## Ta2TiC3 (Immm, no. 71)
MACE-MPA-0 (machine-learned potential) results
average volume per atom: 10.8 Å3/atom